{"formula": "W9CoAl3C3", "sg": "P63/mmc", "xc": "r2SCAN", "average QTAIM atomic volume of W [Å³]": 16.4, "average QTAIM atomic volume of Co [Å³]": 18.1, "average QTAIM atomic volume of Al [Å³]": 5.6, "average QTAIM atomic volume of C [Å³]": 9.5}
{"formula": "TlIn2GaSe4", "sg": "I222", "xc": "r²SCAN+rVV10", "average QTAIM atomic volume of Tl [Å³]": 27.3, "average QTAIM atomic volume of In [Å³]": 22.7, "average QTAIM atomic volume of Ga [Å³]": 14.1, "average QTAIM atomic volume of Se [Å³]": 31.6}
{"formula": "Ti4WIr5", "sg": "P4/mmm", "xc": "r2SCAN", "average QTAIM atomic volume of Ti [Å³]": 8.9, "average QTAIM atomic volume of W [Å³]": 13.5, "average QTAIM atomic volume of Ir [Å³]": 19.9}
{"formula": "Ca2La3Si3O13", "sg": "P63/m", "xc": "r2SCAN", "average QTAIM atomic volume of Ca [Å³]": 12.1, "average QTAIM atomic volume of La [Å³]": 18.4, "average QTAIM atomic volume of Si [Å³]": 2.8, "average QTAIM atomic volume of O [Å³]": 15.4}
{"formula": "ScMgNiRh", "sg": "P4mm", "xc": "r2SCAN", "average QTAIM atomic volume of Sc [Å³]": 10.2, "average QTAIM atomic volume of Mg [Å³]": 5.5, "average QTAIM atomic volume of Ni [Å³]": 21.0, "average QTAIM atomic volume of Rh [Å³]": 24.1}
{"formula": "diniobium carbide (Nb2C)", "sg": "Pnma", "xc": "r2SCAN", "average QTAIM atomic volume of Nb [Å³]": 15.4, "average QTAIM atomic volume of C [Å³]": 11.4}
{"formula": "MnNi4Au", "sg": "F-43m", "xc": "r2SCAN", "average QTAIM atomic volume of Mn [Å³]": 10.9, "average QTAIM atomic volume of Ni [Å³]": 11.2, "average QTAIM atomic volume of Au [Å³]": 18.3}
{"formula": "La4CuZnRh2O12", "sg": "P-1", "xc": "r²SCAN+U", "average QTAIM atomic volume of La [Å³]": 17.4, "average QTAIM atomic volume of Cu [Å³]": 8.5, "average QTAIM atomic volume of Zn [Å³]": 8.3, "average QTAIM atomic volume of Rh [Å³]": 10.7, "average QTAIM atomic volume of O [Å³]": 11.8}
{"formula": "Sr5YIn6", "sg": "Immm", "xc": "r2SCAN", "average QTAIM atomic volume of Sr [Å³]": 21.9, "average QTAIM atomic volume of Y [Å³]": 19.4, "average QTAIM atomic volume of In [Å³]": 42.6}
{"formula": "Sr2MgCu4Zn3", "sg": "P-4m2", "xc": "r2SCAN", "average QTAIM atomic volume of Sr [Å³]": 19.2, "average QTAIM atomic volume of Mg [Å³]": 8.4, "average QTAIM atomic volume of Cu [Å³]": 22.0, "average QTAIM atomic volume of Zn [Å³]": 19.9}
{"formula": "C6H12N2S4", "sg": "C2/m", "xc": "r²SCAN+rVV10", "average QTAIM atomic volume of C [Å³]": 9.8, "average QTAIM atomic volume of H [Å³]": 6.0, "average QTAIM atomic volume of N [Å³]": 14.5, "average QTAIM atomic volume of S [Å³]": 24.8}
{"formula": "HfNiRu2B", "sg": "P4/mmm", "xc": "r2SCAN", "average QTAIM atomic volume of Hf [Å³]": 12.7, "average QTAIM atomic volume of Ni [Å³]": 12.1, "average QTAIM atomic volume of Ru [Å³]": 16.8, "average QTAIM atomic volume of B [Å³]": 6.7}
{"formula": "TlHPO3", "sg": "P21/c", "xc": "r2SCAN", "average QTAIM atomic volume of Tl [Å³]": 31.1, "average QTAIM atomic volume of H [Å³]": 1.3, "average QTAIM atomic volume of P [Å³]": 5.6, "average QTAIM atomic volume of O [Å³]": 17.5}
{"formula": "CaSeO4·2H2O", "sg": "C2/c", "xc": "r²SCAN+rVV10", "average QTAIM atomic volume of Ca [Å³]": 11.6, "average QTAIM atomic volume of H [Å³]": 1.8, "average QTAIM atomic volume of Se [Å³]": 8.1, "average QTAIM atomic volume of O [Å³]": 16.9}
{"formula": "VNiRh6", "sg": "I4/mmm", "xc": "r2SCAN", "average QTAIM atomic volume of V [Å³]": 8.9, "average QTAIM atomic volume of Ni [Å³]": 10.9, "average QTAIM atomic volume of Rh [Å³]": 14.3}
{"formula": "MgMn4Pd15", "sg": "P4/mmm", "xc": "r2SCAN", "average QTAIM atomic volume of Mg [Å³]": 5.4, "average QTAIM atomic volume of Mn [Å³]": 10.8, "average QTAIM atomic volume of Pd [Å³]": 16.6}
{"formula": "Co3Ni13", "sg": "Amm2", "xc": "r2SCAN", "average QTAIM atomic volume of Co [Å³]": 10.3, "average QTAIM atomic volume of Ni [Å³]": 10.6}
{"formula": "Li4CuCo5O12", "sg": "C2", "xc": "r²SCAN+U", "average QTAIM atomic volume of Li [Å³]": 3.0, "average QTAIM atomic volume of Cu [Å³]": 7.6, "average QTAIM atomic volume of Co [Å³]": 6.8, "average QTAIM atomic volume of O [Å³]": 12.0}
{"formula": "Y2RhPt3In2", "sg": "P3m1", "xc": "r2SCAN", "average QTAIM atomic volume of Y [Å³]": 14.6, "average QTAIM atomic volume of Rh [Å³]": 21.1, "average QTAIM atomic volume of Pt [Å³]": 24.3, "average QTAIM atomic volume of In [Å³]": 18.3}
{"formula": "Ce2Ir5B2", "sg": "R-3m", "xc": "r2SCAN", "average QTAIM atomic volume of Ce [Å³]": 17.7, "average QTAIM atomic volume of Ir [Å³]": 17.7, "average QTAIM atomic volume of B [Å³]": 6.5}
{"formula": "Ti8BiSb2", "sg": "C2/m", "xc": "r2SCAN", "average QTAIM atomic volume of Ti [Å³]": 14.8, "average QTAIM atomic volume of Bi [Å³]": 30.0, "average QTAIM atomic volume of Sb [Å³]": 29.5}
{"formula": "Cu5Ge2Se7", "sg": "C2", "xc": "r2SCAN", "average QTAIM atomic volume of Cu [Å³]": 14.8, "average QTAIM atomic volume of Ge [Å³]": 16.8, "average QTAIM atomic volume of Se [Å³]": 27.1}
{"formula": "YGa", "sg": "Pm-3m", "xc": "r2SCAN", "average QTAIM atomic volume of Y [Å³]": 17.3, "average QTAIM atomic volume of Ga [Å³]": 28.1}
{"formula": "Mg2AgAu5", "sg": "I4/mmm", "xc": "r2SCAN", "average QTAIM atomic volume of Mg [Å³]": 5.7, "average QTAIM atomic volume of Ag [Å³]": 18.0, "average QTAIM atomic volume of Au [Å³]": 21.8}
{"formula": "CaAgMgF6", "sg": "P42nm", "xc": "r2SCAN", "average QTAIM atomic volume of Ag [Å³]": 15.4, "average QTAIM atomic volume of Ca [Å³]": 11.7, "average QTAIM atomic volume of Mg [Å³]": 4.6, "average QTAIM atomic volume of F [Å³]": 15.2}
{"formula": "Cu6CrO8", "sg": "Pm-3", "xc": "r²SCAN+U", "average QTAIM atomic volume of Cu [Å³]": 10.1, "average QTAIM atomic volume of Cr [Å³]": 7.4, "average QTAIM atomic volume of O [Å³]": 11.1}
{"formula": "BaNb8O14", "sg": "Pbam", "xc": "r2SCAN", "average QTAIM atomic volume of Ba [Å³]": 21.7, "average QTAIM atomic volume of Nb [Å³]": 11.2, "average QTAIM atomic volume of O [Å³]": 12.6}
{"formula": "C10H16MgO14", "sg": "P2/m", "xc": "r²SCAN+rVV10", "average QTAIM atomic volume of Mg [Å³]": 4.5, "average QTAIM atomic volume of H [Å³]": 2.1, "average QTAIM atomic volume of C [Å³]": 8.0, "average QTAIM atomic volume of O [Å³]": 16.8}
{"formula": "Tl2ThSe3", "sg": "C2/m", "xc": "r²SCAN+rVV10", "average QTAIM atomic volume of Tl [Å³]": 31.5, "average QTAIM atomic volume of Th [Å³]": 22.5, "average QTAIM atomic volume of Se [Å³]": 34.4}
{"formula": "Tl2CeGeS4", "sg": "P2/m", "xc": "r²SCAN+rVV10", "average QTAIM atomic volume of Tl [Å³]": 29.4, "average QTAIM atomic volume of Ce [Å³]": 18.6, "average QTAIM atomic volume of Ge [Å³]": 17.0, "average QTAIM atomic volume of S [Å³]": 27.1}
{"formula": "LaY2Pt9", "sg": "R-3m", "xc": "r2SCAN", "average QTAIM atomic volume of La [Å³]": 20.1, "average QTAIM atomic volume of Y [Å³]": 14.5, "average QTAIM atomic volume of Pt [Å³]": 19.4}
{"formula": "LaNi2Al3", "sg": "Cmcm", "xc": "r2SCAN", "average QTAIM atomic volume of La [Å³]": 23.1, "average QTAIM atomic volume of Ni [Å³]": 22.3, "average QTAIM atomic volume of Al [Å³]": 11.1}